DFT results

Calculations on cubic AlCo (Pm-3m) (using the TiCo cell parameters) with r²SCAN yield a density of states within about 0.2 eV of the Fermi level of 0.567 states/eV per atom, a mean Fermi velocity of 4.198 10⁵ m/s, a spin polarisation near the Fermi level of 28.57 %, a shear modulus (Hill average) of 55.47 GPa, a Young's modulus (Hill average) of 128.2 GPa and an elastic constant C11 of 96.11 GPa. In the lab, unstrained AlCo (B2, Pm-3m) shows a Young's modulus of 294 GPa.
With GGA-PBEsol, we obtain for Y3In4AlN8 (C222) (+1.5% uniaxial strain along [100]) a lattice constant a of 6.738 Å, a lattice constant b of 9.166 Å, a lattice constant c of 6.660 Å, a density of 6.984 g/cm³, a mean distance to the nearest neighbour of 2.241 Å and a shortest distance from Al to its first shell of neighbours of 2.086 Å.
Calculations on Ni2GeSi (P4/mmm) with WC yield a density of states within about 0.2 eV of the Fermi level of 0.558 states/eV per atom and a mean Fermi velocity of 5.136 10⁵ m/s.
With MACE-MPA-0 (machine-learned potential), we obtain for trigonal Cu$_4$In$_3$GaO$_8$ (P-3m1) a volume of 13.6 Å³/atom.
With RPBE, we obtain for Heusler MnRh$_2$Ge a magnetic moment of 1.18 μB/atom. Experimentally, MnRh2Ge (Fm-3m) has a saturation moment per atom of 1.07 μB (L2_1).
Calculations on tetragonal CoNiCu (I4mm) (uniaxial strain ∥ [110]: -0.5%) with PET-OMat-S (machine-learned potential) yield an energy relative to the unstrained cell of 0.099 meV/atom and a uniaxial stress, positive in tension of -0.582 GPa.
Calculations on monoclinic PtNiCu$_2$ (C2/m) with PET-OMat-S (machine-learned potential) yield a lowest optical phonon at the zone centre (negative if imaginary) of 105.6 cm⁻¹.
Calculations on rutile HfO2 (P42/mnm) (-2% uniaxial strain along [100]) with GGA-PBEsol yield an energy relative to the unstrained cell of 2.154 meV/atom and a uniaxial stress, positive in tension of -2.626 GPa.